pristine W(110) compared to a-Ta₂O₅ with a surface OH density of 4.7 per nm², initial uptake of tetrakis(dimethylamido)hafnium after the inhibitor trimethoxy(propyl)silane (100 Pa; a full layer wherever it stays), P_prec = 10 Pa by transition-state theory on rev-vdW-DF2//r2SCAN+rVV10 (no better than guessing on published processes) (remark: this method missed its lab check on sticking probabilities; first steps on ideal surfaces, not a film's selectivity; one patch of a glass that a learned potential made; the slab has a lower form; this approach missed its lab check on selectivity; uptake on Ta2O5 may be too high) -> log10 of the uptake rate on W(110) over that on Ta2O5 (150 °C) -18.4
CH₃CH₂CHC on Al-terminated RuAl(100) by RPBE//rev-vdW-DF2 (remark: the same calculation in rev-vdW-DF2 missed its lab check) -> formation energy (against CH4(g) and H2(g)) 5.12 eV
an isolated pair of neutral He and Hf atoms, lowest electronic state found, relative to the separate atoms by scalar-relativistic r2SCAN (remark: not checked against measurements; lacks spin-orbit coupling, which matters here) -> interaction energy (0.6 Å apart) 138.4 eV, interaction energy (0.7 Å apart) 82.74 eV, interaction energy (0.8 Å apart) 51.85 eV, interaction energy (0.9 Å apart) 33.37 eV, interaction energy (1 Å apart) 21.67 eV, interaction energy (1.1 Å apart) 14.05 eV
polar orthorhombic (Pca21) Hf0.5Zr0.5O2 with Ti on 6.25% of the cation sites, (001) film at -1% biaxial strain, one quasi-random Hf15Zr15Ti2O64 cell, uniform polarization reversal with oxygen crossing the cation planes, through Pbcm by HSE06 on r2SCAN+rVV10 geometries -> calculated band gap (at the transition state) 4.8 eV
GaN [#186], wurtzite, (10-11)[-12-10] shear, all other stress components relaxed by r²SCAN -> shear modulus (at small strain) 109 GPa
gas-phase dissociative electron attachment e⁻ + SiMe2(NMe2) → SiMe2⁻ + NMe2 by CCSD(T)//ωB97X-D3(BJ) (remark: not checked against measurements) -> thermochemical threshold energy at 0 K 2.47 eV
a-NiAl, melt-quenched, static structure by r2SCAN + Kubo-Greenwood on PBEsol geometries (remark: this method missed its lab check on glasses; a learned potential made the glass) -> residual resistivity 95.2 μΩ cm
ZrN [#225], Zn atom occupying a N lattice site, element-rich limits at μi = μi(pure element) or where a vacancy formation energy reaches zero, other compounds neglected by PBEsol on r2SCAN geometries (remark: not checked against measurements) -> solution energy (Zr-rich, Zn from bulk Zn) 3.23 eV, solution energy (N-rich, Zn from bulk Zn) 6.21 eV
indium zinc oxide (amorphous, 5 In per 1 Zn), O atom (bonded to 4 In; 3.09 Å from the defect) at interstitial H (charge +1; as a hydroxyl; nearest metals In at 2.6 Å, In at 2.7 Å, In at 2.9 Å, In at 3.0 Å and In at 3.2 Å) by r²SCAN (remark: not checked against measurements; a learned potential made the glass; without the cell's charged background, about 0.2 eV higher per unit of positive charge; with the core hole its sign may differ) -> initial-state O 1s binding-energy shift (relative to its element's mean in the defect-free film) 0.48 eV, initial-state O 1s binding-energy shift (relative to the same atom without the defect) 0.06 eV
bare Cu(111), reaction Ta(NMe2)5 → C10H29N5Ta* + H* (by C-H scission; Ta(NMe2)5 = pentakis(dimethylamido)tantalum) at a full inhibitor layer of acetic acid (bound by AcOH → C2H3O2* + ½ H2; 6.7 per nm²), 1.48 nm² cell by r2SCAN+rVV10 (remark: not checked against measurements; a product has no bond to the surface, and might desorb; the inhibitors move aside, over an unknown barrier) -> reaction energy (from the separated reactants to the adsorbed products) 1.16 eV
Ir, Li at a substitutional site by GGA-PBEsol (remark: this method missed its lab check) -> relaxation volume -2.6 Å³, slope of the formation energy with tensile biaxial strain in the (111) plane 94 meV/%, slope of the formation energy with tensile strain under uniaxial stress along [100] 27 meV/%
calcium-doped wurtzite ZnO (4.17% of cation sites), unstressed, disorder represented by a single Zn₄₆Ca₂O₄₈ quasirandom cell by r2SCAN+rVV10 (remark: this method missed its lab check) -> optical permittivity perpendicular to c 4.29, optical permittivity along c 4.35
InN [P63mc], Ti on In's site at the inversion domain boundary of the type IDB* on (10-10), charge +1 by HSE06 on r2SCAN geometries (remark: not checked against measurements) -> segregation energy (on the site nearest the fault plane, negative if bound) -0.061 eV, segregation energy (on the lowest site near the fault, negative if bound) -0.173 eV
loss of one Cl atom from adsorbed SiH₂Cl to the surface, forming SiH₂* and Cl*, on Si-terminated NbSi₂(10-12) by RPBE//rev-vdW-DF2 (remark: not checked against measurements) -> reaction energy (each species adsorbed separately) -0.47 eV
GaSb, Si atom occupying a Sb lattice site, charge state -1 by r²SCAN -> on-site force constant of Si (in any direction) 10.8 eV/Å²
the gas-phase silylation CuI + Si2H6 → Cu(SiH3) + SiH3I by ωB97M-V//ωB97X-D3(BJ) (remark: not checked against measurements; the saddle lies below the separated products) -> activation enthalpy at 298 K (from separated reactants, singlet path) 0.2 kJ/mol
the reaction Mo(PF3)6(g) + 12 (CH3)3CNH2(g) → Mo(s) + 12 CH3C(CH2)CH3(g) + 6 N2(g) + 6 PH3(g) + 18 HF(g) by rev-vdW-DF2 (remark: this method missed its lab check, putting depositions too far uphill) -> electronic reaction energy 29.90 eV, reaction free energy with each gas at 1 bar (200 °C) 4.79 eV, reaction free energy with each gas at 1 bar (300 °C) 0.33 eV, reaction free energy with each gas at 1 bar (400 °C) -4.15 eV
amorphous InGaZnO₄, O atom (bonded to 2 Ga and 2 Zn; to 2 Ga and 1 Zn without the defect; 3.40 Å from the defect) at interstitial H (charge +1; as a hydroxyl; nearest metals Zn at 2.5 Å, In at 2.6 Å, Ga at 3.0 Å, In at 3.0 Å and In at 3.2 Å) by r²SCAN (remark: such values missed their lab check; a learned potential made the glass; includes a lasting rearrangement of the glass; the sign means little, as η is near 1) -> quadrupole coupling C_Q of ¹⁷O -2.45 MHz, field-gradient asymmetry η 0.99
the gas-phase reaction Ti(NHEt)(NMe2)3 → Ti(NH2)(NMe2)3 + C2H4 by PBE0-D3(BJ) (remark: not checked against measurements) -> activation enthalpy at 298 K (one step) 263.0 kJ/mol, activation entropy at 298 K and 1 bar (one step) -9 J/(mol K)
Si, Cu at a substitutional site, q = +1, S = 1, approx. C3v by PBEsol on HSE06 geometries (remark: the ground state is unsure) -> net spin on all the Cu atoms 0.28 electrons, net spin on all the Si atoms 1.72 electrons
dissociation of adsorbed CH₂CCCHCHCH into adsorbed CH₂CCCHCHC and H on Rh(211) by optB88-vdW//rev-vdW-DF2 (remark: not checked against measurements) -> reaction energy (each species adsorbed separately) -0.25 eV
rutile GeO₂, interstitial Cu, ground-state configuration along the migration path by HSE (remark: not checked against measurements) -> relaxation volume (charge +2, Fermi level at the valence band top) 16.0 Å³, relaxation volume (charge +2, Fermi level at the conduction band bottom) 32.9 Å³
gas-phase dissociative electron attachment e⁻ + Se(NH2)(NEtMe) → Se(NH2) + NEtMe⁻ by PBE0-D3(BJ)//ωB97X-D3(BJ) (remark: not checked against measurements) -> thermochemical threshold energy at 0 K 1.34 eV
gaseous HfClBr, name: bromochlorohafnium by ωB97X-D3(BJ) -> harmonic wavenumber (mode 1 of 3 in ascending order) 11 cm-1, harmonic wavenumber (mode 2 of 3 in ascending order) 257 cm-1, harmonic wavenumber (mode 3 of 3 in ascending order) 382 cm-1
Al(CH₃)₂ClI_ad → Al(CH₃)₂I_ad + Cl_ad on Al-terminated γ-TiAl (110) by harmonic transition-state theory on optB88-vdW//rev-vdW-DF2 (remark: the same calculation in rev-vdW-DF2 missed its lab check on barriers; a lower path, on which other bonds change too, may exist; a reactant or product has no intact minimum; further bonds break past the saddle) -> log10 of the forward rate constant in s⁻¹ (200 °C) 4.2, log10 of the forward rate constant in s⁻¹ (300 °C) 5.8, log10 of the forward rate constant in s⁻¹ (400 °C) 6.9
gaseous GeMe3(StBu), name: (tert-butanethiolato)trimethylgermane by binary-encounter-Bethe (BEB) theory on Hartree-Fock orbitals with an ωB97M-V threshold (remark: not checked against measurements) -> electron-impact ionization rate coefficient (Maxwellian electrons, kT = 2 eV) 8e-16 m³/s, electron-impact ionization rate coefficient (Maxwellian electrons, kT = 3 eV) 5.8e-15 m³/s, electron-impact ionization rate coefficient (Maxwellian electrons, kT = 5 eV) 3.6e-14 m³/s, electron-impact ionization rate coefficient (Maxwellian electrons, kT = 10 eV) 1.9e-13 m³/s
HfZrO4 [P21], interstitial C, an ordered alloy by HSE -> distance from the C atom to its nearest neighbour, O (charge +4) 1.27 Å, distance from the C atom to its nearest neighbour, O (charge +2) 1.28 Å, distance from the C atom to its nearest neighbour, O (charge +1) 1.35 Å, distance from the C atom to its nearest neighbour, O (charge 0) 1.30 Å, distance from the C atom to its nearest neighbour, O (charge -1) 1.39 Å, distance from the C atom to its nearest neighbour, O (charge -2) 1.47 Å
CdTe [#216], CTB on (111), rotational twin, periodic images 34 Å apart by TASK on r2SCAN geometries (remark: not checked against measurements; a shift away from the gap comes only from the repetition) -> calculated band gap narrowing -0.005 eV, valence band edge relative to the perfect crystal's 0.002 eV, conduction band edge relative to the perfect crystal's 0.007 eV
polar orthorhombic (Pca21) ZrO2 with Sc on 6.25% of the cation sites and compensating vacancies on 1.56% of the O sites, (001) film at -3% biaxial strain, one quasi-random Zr30Sc2O63 cell, uniform polarization reversal with the polar and spacer layers swapping roles by r2SCAN+rVV10 -> volume per cation site (at the transition state) 32.50 Å³, calculated band gap (at the transition state) 4.1 eV
Mo(CH3C(CH2)(CH3)N) adsorbed on Si-terminated hexagonal MoSi2(10-11) by rev-vdW-DF2 -> shortest bond from adsorbate Mo to surface Si 2.40 Å, shortest bond from adsorbate Mo to surface Mo 2.63 Å, shortest bond from adsorbate N to surface Si 1.80 Å, Mo-C bond length within the adsorbate 2.17 Å, C-C bond length within the adsorbate 1.53 Å, Mo-N bond length within the adsorbate 2.31 Å
the gas-phase dissociative ionization e⁻ + AlMe(nPr) → AlMe⁺ + nPr + 2 e⁻ by r2SCAN-D4//ωB97X-D3(BJ) (remark: not checked against measurements) -> thermochemical threshold energy at 0 K 9.31 eV
BPSG with an atomic ratio B:P:Si = 3:2:14 (modeled as Si₂₈B₆P₄O₇₅), one NO molecule, site of lowest insertion energy in one supercell, nearest atom of the unperturbed glass 3.1 Å from its center, tightest contact N–O 2.92 Å by rev-vdW-DF2 on r2SCAN+rVV10 geometries (remark: not checked against measurements; the glass is a bond-switching model; the search can miss sites where the gas takes an electron or reacts) -> solution energy (from the free gas, negative if bound) -0.34 eV